With PBEsol ΔSCF on r2SCAN geometries, we obtain for the (Sn_{Hf} + Sn_{Hf}) complex in monoclinic HfO2 (P21/c) (charge -2, atom: Sn with 6 O at 1.98 to 2.14 Å, part of the defect) (remark: such values missed their lab check, which had only other elements) a Sn 3d BE shift referenced to the tin-on-hafnium defect with charge 0 of -0.65 eV.
With finite-field PBEsol, we obtain for those unreacted O-H bonds that were held in place (4 per cell) around the step O-H* + SiMe3Cl → O-SiMe2Cl* + CH4 on amorphous SiO2 with 4.1 OH per nm² (1.5 nm² cell) (remark: not checked against measurements; one small patch, and a learned potential made the glass; each bond is taken as a local mode) a total infrared stretching intensity before the reaction step, polarised perpendicular to the surface of 33 km/mol.